DFT results

Q: What does rev-vdW-DF2 give for Cu3Fe3SSe5 (#156) (+2% biaxial strain in the (0001) plane)?
A: The cell parameter a is 3.902 Å, the unit-cell parameter c is 17.82 Å, the D_calc is 5.547 g/cm3, the average nearest-neighbor distance is 2.349 Å, the distance from selenium to the closest atom in its first coordination shell is 2.353 Å and the longest Se–neighbour distance in the first coordination sphere is 2.547 Å.

Task: estimate the GGA-PBEsol result for ordered CdS0.5Te0.5 (#156) (-0.75% biaxial strain in the (0001) plane).
Answer: elastic strain energy 0.947 meV atom⁻¹ and average in-plane stress (σ_xx + σ_yy)/2 (tensile > 0) -0.602 GPa